Simulation summary

Calculations on AlFeMnSi (Pmmm, orthorhombic) with r²SCAN yield a L* value of 77, a CIE a* of -1, a CIELAB b* of 2 and a chroma in the CIE L*a*b* colour space of 2.